Calculations on Zr6Ge2N in P-31m with r2SCAN+rVV10 yield a calculated bandgap energy of 0.0 eV. Calculations on AuNi2YLa in Pmma (periodic 2/2 multilayer) with PBEsol yield a calculated bandgap energy of 0.0 eV.